DFT results

Crystal  Case  Method  Remark  ΔE_rel at q = +3, initial geometry q = +2 [eV]  Electron–phonon coupling strength (Huang–Rhys factor) in charge state +3, from the geometry of charge state +2  Energy of the effective phonon mode at charge +3, 1D configuration coordinate for the +3/+2 transition [meV]  ΔE_rel at q = +2, initial geometry q = +3 [eV]  Electron–phonon coupling strength (Huang–Rhys factor) in charge state +2, from the geometry of charge state +3  Energy of the effective phonon mode at charge +2, 1D configuration coordinate for the +3/+2 transition [meV]
monoclinic hafnium oxide  substitutional Tc on the Hf site, N↑ − N↓ equivalent to 0 μB at q = +3 and 1 μB at q = +2  r2SCAN meta-GGA  such values missed their lab check  0.64  15  31  0.76  18  33